Within ωB97X-D3(BJ), the gas-phase addition of SiH4 to MoO2Br2 to form Mo(SiH3O)(OH)Br2 is found to have a reaction entropy ΔSr (298 K, 1 bar) of -109.3 J/(mol K) and a vibrational zero-point term in ΔrH of 12.9 kJ/mol.

The reaction [C8H20NSi]* + HfCl4 → Cl* + [C8H20NSi]HfCl3* at a full inhibitor layer of butyl(dimethylamino)dimethylsilane (bound by SiMe2(nBu)(NMe2) → SiC8H20N* + ½ H2; 2.0 per nm²), less one molecule per cell, on bare W(110) (1.48 nm² cell) was studied in rev-vdW-DF2//r2SCAN+rVV10 (remark: not checked against measurements), where its E(adsorbed products) − E(separated reactants) equals 0.24 eV.

Within r2SCAN-D4//ωB97X-D3(BJ), the gas-phase ion-pair formation e⁻ + Ru(acac)(CO)2 → Ru(acac)(CO)⁻ + CO⁺ + e⁻ (acac: acetylacetonato) (remark: not checked against measurements; a ground state's spin is unsure) is found to have a reaction threshold energy from thermochemistry at 0 K of 15.14 eV.

Within HSE06-D3(BJ) on r2SCAN+rVV10 geometries, a single He atom on freestanding graphene with one C monovacancy (remark: r2SCAN+rVV10 missed its lab check on the few such cases measured) is found to have an adsorption energy E_ads in the physisorbed state (negative when bound) of -0.019 eV.

the gas-phase dissociative electron attachment e⁻ + EtNH2 → NH2CH2CH2⁻ + H (parent molecule: ethylamine) was studied in r2SCAN-D4//ωB97X-D3(BJ) (remark: not checked against measurements), where its reaction threshold energy from thermochemistry at 0 K equals 4.00 eV.

The reaction RuCp2 → Ru(C5H5)* + C5H5* (with further changes of bonds, opening one of the surface's Si-Si bonds; RuCp2 = bis(cyclopentadienyl)ruthenium) on Si(100)-(2×1):H with one H per dimer atom (1.18 nm² cell) was studied in r2SCAN+rVV10 (remark: not checked against measurements; other bonds change too), where its E(adsorbed products) − E(separated reactants) equals 1.61 eV.

Within binary-encounter-Bethe (BEB) theory on Hartree-Fock orbitals with an ωB97M-V threshold, gaseous BMe2(PH3) (name: dimethyl(phosphine)boron) (remark: not checked against measurements) is found to have a total electron ionization cross section at 8 eV of 0.632 Å², a total electron ionization cross section at 10 eV of 1.15 Å², a total electron ionization cross section at 12 eV of 1.58 Å², a total electron ionization cross section at 15 eV of 2.76 Å², a total electron ionization cross section at 20 eV of 5.83 Å² and a total electron ionization cross section at 30 eV of 9.96 Å².

Within r2SCAN, Ge at the Σ7 (21-30)[0001] symmetric tilt grain boundary in hcp Ru (one solute atom per 0.61 nm²) (remark: not checked against measurements; the host has moments that may be an artifact) is found to have a ΔE_seg,FS from substitutional bulk Ru, minimum-energy site on either fracture surface, negative if bound of -2.40 eV.

Within ωB97M-V//ωB97X-D3(BJ), gaseous RuI(CO)3 (name: tricarbonyliodoruthenium) (remark: not checked against measurements) is found to have an ionization energy without geometry relaxation of 8.46 eV and an adiabatic ionization energy of 7.96 eV.

The reaction Si-CH3 + HCl → Si-Cl + CH4 of one molecule with one Si-CH3 bond in Si30C10O55H30 model of organosilicate glass (SiCOH) with a methyl-to-silicon ratio of 1:3 (at one 1.84 Å bond picked as typical, with the attacked Si bonded to 3 O and 1 C, and the leaving C to 3 H and 1 Si at angles of 107°, 113° and 114° to the bond) was studied in r2SCAN+rVV10 (remark: this method missed its lab check on reaction energies; the glass is a bond-switching model), where its ΔG_rxn (25 °C, gas-phase byproduct, each gas at 1 bar) equals -0.93 eV, its ΔG_rxn (400 °C, gas-phase byproduct, each gas at 1 bar) equals -0.90 eV and its ΔG_rxn (900 °C, gas-phase byproduct, each gas at 1 bar) equals -0.84 eV.

gaseous Zn(O2CH)2 (name: bis(formato)zinc) was studied in ωB97M-V//ωB97X-D3(BJ) (remark: not checked against measurements), where its ionization energy without geometry relaxation equals 11.51 eV, its first adiabatic ionization energy (cation relaxes to a rearranged structure) equals 10.53 eV, its adiabatic electron affinity including structural rearrangement of the anion equals 0.71 eV and its vertical photodetachment energy of the anion in its rearranged form equals 2.34 eV.

Within optB88-vdW//rev-vdW-DF2, atomic F adsorbed on Si/Ti-terminated C54-TiSi2(131) (axes a < b < c) (remark: the same calculation in rev-vdW-DF2 missed its lab check) is found to have a chemisorption or physisorption energy (negative if bound) of -5.90 eV and a formation energy relative to HF(g) and H2(g) of -2.10 eV.